Calculated properties

1. monoclinic Cd5HgS3Te2Se (Pm, monoclinic): HSE06 (remark: doubtful: it includes the strain energy of another functional's geometry) excess enthalpy over a mechanical mixture of Pm Cd5HgS3Te3 and Pm Cd5HgS3Se3 2.728 meV per atom